At the r2SCAN meta-GGA level, Ca2TaN3 [Cmc21] shows a stiffness coefficient c44 of 79.0 GPa, a stiffness coefficient c55 of 70.1 GPa and a stiffness coefficient c66 of 22.6 GPa.

According to r2SCAN meta-GGA, the ytterbium magnesium nickel hydride YbMgNiH₄ [No. 198] has a stiffness coefficient c11 of 90.3 GPa, a stiffness coefficient c12 of 36.1 GPa and a stiffness coefficient c44 of 39.8 GPa.

At the r2SCAN meta-GGA level, the scandium iron tin silicide Sc₂FeSnSi [No. 12] shows a stiffness coefficient c46 of -3.5 GPa.

According to r2SCAN meta-GGA, intermetallic Ca₈Pt₂Ga [No. 12] (remark: elastically unstable) has a stiffness coefficient c11 of 61.2 GPa, a stiffness coefficient c12 of 19.7 GPa, a stiffness coefficient c13 of 20.3 GPa, a stiffness coefficient c22 of 72.0 GPa, a stiffness coefficient c23 of 16.6 GPa and a stiffness coefficient c33 of 50.0 GPa.

According to r²SCAN+rVV10, C₁₀H₁₄O₃S₂ [No. 4] has a stiffness coefficient c46 of 0.3 GPa.

At the r2SCAN meta-GGA level, intermetallic ScRh₄Zn₈ [No. 139] shows a stiffness coefficient c11 of 240 GPa, a stiffness coefficient c12 of 54.9 GPa, a stiffness coefficient c13 of 84.5 GPa, a stiffness coefficient c33 of 245 GPa, a stiffness coefficient c44 of 67.7 GPa and a stiffness coefficient c66 of 22.5 GPa.

According to r²SCAN+rVV10, the indium selenide In₂Se₅ [No. 12] has a stiffness coefficient c11 of 31.4 GPa, a stiffness coefficient c12 of 8.2 GPa, a stiffness coefficient c13 of 10.6 GPa, a stiffness coefficient c22 of 81.8 GPa, a stiffness coefficient c23 of 15.8 GPa and a stiffness coefficient c33 of 39.4 GPa.

According to r2SCAN meta-GGA, NbMoPt4 [Pmmm] has a stiffness coefficient c44 of 179 GPa, a stiffness coefficient c55 of 86.7 GPa and a stiffness coefficient c66 of 163 GPa.

According to r2SCAN meta-GGA, the magnesium titanium nitride MgTi₃N [No. 63] has a stiffness coefficient c11 of 286 GPa, a stiffness coefficient c12 of 47.2 GPa, a stiffness coefficient c13 of 72.3 GPa, a stiffness coefficient c22 of 110 GPa, a stiffness coefficient c23 of 88.2 GPa and a stiffness coefficient c33 of 214 GPa.

At the r2SCAN meta-GGA level, intermetallic La₆Ru₂RhPt [No. 146] shows a stiffness coefficient c11 of 70.0 GPa, a stiffness coefficient c12 of 42.3 GPa, a stiffness coefficient c13 of 41.2 GPa, a stiffness coefficient c33 of 73.3 GPa, a stiffness coefficient c44 of 19.9 GPa and a stiffness coefficient c14 of -0.5 GPa.

At the r2SCAN meta-GGA level, IrPd3Sn4 [Pm] shows a stiffness coefficient c11 of 171 GPa, a stiffness coefficient c12 of 127 GPa, a stiffness coefficient c13 of 98.8 GPa, a stiffness coefficient c22 of 153 GPa, a stiffness coefficient c23 of 95.5 GPa and a stiffness coefficient c33 of 138 GPa.

At the r2SCAN meta-GGA level, the rhodium telluride Rh₃Te₄ [No. 12] shows a stiffness coefficient c46 of 1.3 GPa.

At the r2SCAN meta-GGA level, the lanthanum aluminum nitride La₂AlN₃ [No. 15] shows a stiffness coefficient c46 of -3.0 GPa.

At the r2SCAN meta-GGA level, the vanadium chromium arsenide VCrAs₄ [No. 8] shows a stiffness coefficient c11 of 239 GPa, a stiffness coefficient c12 of 44.7 GPa, a stiffness coefficient c13 of 30.8 GPa, a stiffness coefficient c22 of 176 GPa, a stiffness coefficient c23 of 52.4 GPa and a stiffness coefficient c33 of 189 GPa.

At the r2SCAN meta-GGA level, intermetallic Sc₈MgZr₂ [No. 12] shows a stiffness coefficient c46 of -0.8 GPa.

At the r²SCAN+rVV10 level, La₆P₅Te [No. 12] shows a stiffness coefficient c11 of 132 GPa, a stiffness coefficient c12 of 40.1 GPa, a stiffness coefficient c13 of 54.0 GPa, a stiffness coefficient c22 of 133 GPa, a stiffness coefficient c23 of 53.8 GPa and a stiffness coefficient c33 of 119 GPa.

According to r2SCAN meta-GGA, La4Mg5Ge6 [Cmc21] has a stiffness coefficient c11 of 128 GPa, a stiffness coefficient c12 of 36.8 GPa, a stiffness coefficient c13 of 32.9 GPa, a stiffness coefficient c22 of 118 GPa, a stiffness coefficient c23 of 25.0 GPa and a stiffness coefficient c33 of 119 GPa.

According to r2SCAN meta-GGA, the strontium manganese platinum nitride Sr₈Mn₂PtN₈ [No. 12] has a stiffness coefficient c11 of 100 GPa, a stiffness coefficient c12 of 40.0 GPa, a stiffness coefficient c13 of 45.8 GPa, a stiffness coefficient c22 of 146 GPa, a stiffness coefficient c23 of 39.5 GPa and a stiffness coefficient c33 of 123 GPa.

At the r²SCAN+rVV10 level, Ba3Ca2Bi3 [P63/mcm] shows a stiffness coefficient c11 of 64.7 GPa, a stiffness coefficient c12 of 27.1 GPa, a stiffness coefficient c13 of 8.5 GPa, a stiffness coefficient c33 of 53.7 GPa and a stiffness coefficient c44 of 14.3 GPa.

At the r2SCAN meta-GGA level, the barium indium silicide Ba₃In₂Si₂ [No. 71] shows a stiffness coefficient c44 of 19.9 GPa, a stiffness coefficient c55 of 14.2 GPa and a stiffness coefficient c66 of 28.5 GPa.

At the r2SCAN meta-GGA level, intermetallic LaMnGa₆ [No. 123] shows a stiffness coefficient c11 of 119 GPa, a stiffness coefficient c12 of 35.0 GPa, a stiffness coefficient c13 of 64.2 GPa, a stiffness coefficient c33 of 109 GPa and a stiffness coefficient c66 of 37.1 GPa.

According to r2SCAN meta-GGA, Cs₃B₆H₁₂S₄Br [No. 186] has a stiffness coefficient c11 of 22.9 GPa, a stiffness coefficient c12 of 6.5 GPa, a stiffness coefficient c13 of 8.6 GPa, a stiffness coefficient c33 of 26.2 GPa and a stiffness coefficient c44 of 8.9 GPa.

At the r2SCAN meta-GGA level, SnB₄S₇ [No. 31] shows a stiffness coefficient c11 of 116 GPa, a stiffness coefficient c12 of 30.4 GPa, a stiffness coefficient c13 of 18.7 GPa, a stiffness coefficient c22 of 152 GPa, a stiffness coefficient c23 of 9.2 GPa and a stiffness coefficient c33 of 149 GPa.

At the r2SCAN meta-GGA level, Zr₃N₂S [No. 194] shows a stiffness coefficient c11 of 353 GPa, a stiffness coefficient c12 of 128 GPa, a stiffness coefficient c13 of 144 GPa, a stiffness coefficient c33 of 363 GPa and a stiffness coefficient c44 of 166 GPa.

At the r²SCAN+rVV10 level, the barium yttrium gallium sulfide BaYGaS₄ [No. 11] (remark: elastically unstable) shows a stiffness coefficient c44 of 19.2 GPa, a stiffness coefficient c55 of 31.6 GPa, a stiffness coefficient c66 of -25.8 GPa, a stiffness coefficient c15 of -19.1 GPa, a stiffness coefficient c25 of -0.1 GPa and a stiffness coefficient c35 of 2.1 GPa.

At the r²SCAN+rVV10 level, BiSbAs₂ [No. 6] shows a stiffness coefficient c46 of 11.7 GPa.

At the r²SCAN+rVV10 level, the technetium bromide TcBr₄ [No. 61] shows a stiffness coefficient c11 of 49.4 GPa, a stiffness coefficient c12 of 6.7 GPa, a stiffness coefficient c13 of 9.9 GPa, a stiffness coefficient c22 of 25.9 GPa, a stiffness coefficient c23 of 5.8 GPa and a stiffness coefficient c33 of 29.6 GPa.

According to r2SCAN meta-GGA, La10Bi8O27 [P1] has a stiffness coefficient c45 of 0.0 GPa, a stiffness coefficient c46 of -0.2 GPa and a stiffness coefficient c56 of -1.5 GPa.

According to r2SCAN meta-GGA, intermetallic Ca₂Al₃Sn [No. 166] has a stiffness coefficient c11 of 120 GPa, a stiffness coefficient c12 of 29.2 GPa, a stiffness coefficient c13 of 37.0 GPa, a stiffness coefficient c33 of 67.2 GPa, a stiffness coefficient c44 of 43.0 GPa and a stiffness coefficient c14 of 0.7 GPa.

According to r²SCAN+rVV10, the copper molybdenum telluride Cu₂MoTe₄ [No. 121] has a stiffness coefficient c11 of 71.8 GPa, a stiffness coefficient c12 of 15.2 GPa, a stiffness coefficient c13 of 12.4 GPa, a stiffness coefficient c33 of 33.9 GPa, a stiffness coefficient c44 of 12.6 GPa and a stiffness coefficient c66 of 24.9 GPa.

According to r²SCAN+rVV10, the yttrium magnesium sulfide Y₄MgS₂ [No. 63] has a stiffness coefficient c11 of 113 GPa, a stiffness coefficient c12 of 57.1 GPa, a stiffness coefficient c13 of 34.3 GPa, a stiffness coefficient c22 of 96.5 GPa, a stiffness coefficient c23 of 45.7 GPa and a stiffness coefficient c33 of 114 GPa.

According to r²SCAN+U, AgCoF5 [C2/c] has a stiffness coefficient c44 of 4.3 GPa, a stiffness coefficient c55 of 26.0 GPa, a stiffness coefficient c66 of 16.4 GPa, a stiffness coefficient c15 of -9.9 GPa, a stiffness coefficient c25 of 20.8 GPa and a stiffness coefficient c35 of -11.6 GPa.